First-principles data

Calculations on an As-on-O substitution ($\mathrm{As_{O}}$) in m-O$_{2}$Zr (charge 0, spin 1/2, on the O site with 3 Zr at a mean 2.09 Å, about C1 symmetry, nucleus: As with 4 Zr at 2.49 to 2.83 Å and 3 O at 2.60 to 2.81 Å, part of the defect and with the most spin) with DD-PBE0 on HSE06 geometries (remark: this charge is never the stable one) yield a ⁷⁵As NQCC of 263 MHz and a net unpaired spin inside the atomic Voronoi polyhedron of 0.556 electrons.

Calculations on an H at an O vacancy site in amorphous Ga Zn oxide with Ga and Zn in the atomic ratio 1:5 (q = +1, d(H–Zn) = 1.68, 1.90, 2.09 Å, shortest d(H–O) = 2.65 Å) with r2SCAN (remark: a learned potential made the glass; this method's wavenumbers just missed their lab check) yield a maximum harmonic vibrational wavenumber of H of 1400 cm⁻¹ and a q$_{Bader}$(H) of -0.47 e.